First-principles data

hexagonal TlZnLa (P6₃/mmc) by r2SCAN+D3(BJ)-ATM -> computed band gap Eg 0.00 eV